Calculated properties

Q: What does harmonic transition-state theory on r2SCAN+rVV10//rev-vdW-DF2 give for the reaction SiH3CH3* → SiH2CH3* + H* on Co/Si-terminated CoSi(100) precovered with 1.3 iPr-amd per nm² (1.56 nm² cell, iPr-amd: N,N'-diisopropylacetamidinate) (remark: the same calculation in rev-vdW-DF2 missed its lab check on clean surfaces' barriers; the slab's lower magnetic state isn't used)?
A: The log10 of the reverse rate coefficient in s⁻¹ per surface site at 300 °C, for unit coverages of the reacting species is 7.2 and the log10 of the reactive uptake coefficient at 300 °C, excluding site blocking by the layer is 0.0.

Task: estimate the LAK on r2SCAN geometries result for a Ga atom (bonded to 5 O; 2.38 Å from the defect) at an O vacancy with two H 2.1 and 4.1 Å away (charge +2; as one H on metal and a hydroxyl; the missing O was bonded to 1 In and 2 Ga; the metals nearest to the vacant site are Ga at 2.4 Å, In at 2.5 Å, Ga at 2.6 Å, In at 3.2 Å and In at 3.3 Å) in amorphous InGaZnO_x (In/Ga/Zn molar ratio 3/2/1) (remark: such values missed their lab check; a learned potential made the glass).
Answer: C_Q (e²qQ/h) of ⁷¹Ga 9.8 MHz